formula	case	functional	remark	result
free-standing monolayer 1H-MoS2 with a vacancy of one Mo and all its six S neighbours	periodic boundary conditions, 74-atom sheet	HSE06+rVV10 on r2SCAN+rVV10 geometries	-	energy of the highest occupied state referenced to the vacuum level -6.04 eV; lowest unoccupied eigenvalue aligned to the vacuum level -5.33 eV
the gas-phase ion-pair formation e⁻ + AlH2(SiMe3) → AlH(SiMe3)⁺ + H⁻ + e⁻	-	B2GP-PLYP-D3(BJ)//ωB97X-D3(BJ)	not checked against measurements	0 K thermochemical limit for the reaction 8.85 eV
cyclo-CH₂CH₂CH₂CH₂CH_ads at the Cu(111) surface	-	RPBE//rev-vdW-DF2	the same calculation in rev-vdW-DF2 missed its lab check	formation energy (reference species: CH₄(g), H₂(g)) 5.83 eV
model native oxide of Cu: Cu₂O(100), bridging OH coverage 5.6 per nm²	reaction [C4H9O3P]H* + MoCl5 → [C4H9O3P]MoCl4* + HCl at a full inhibitor layer of butylphosphonic acid (bound by BuPO3H2 + OH* → PC4H10O3* + H2O; 5.6 per nm²), 1.43 nm² supercell, gas pressure 10 Pa	transition-state theory on HSE06-D3(BJ)//r2SCAN+rVV10	not checked against measurements; from a constrained structure, not a true saddle; its electronic state is in doubt; the adsorbed precursor is ionized, so this holds only at about one per cell; the final products' energy is unknown; with estimated vibrations	log10(net TOF / s⁻¹) at 250 °C, without competing reactions -40.9; log10(net TOF / s⁻¹) at 400 °C, without competing reactions -31.7; log10(net TOF / s⁻¹) at 550 °C, without competing reactions -25.8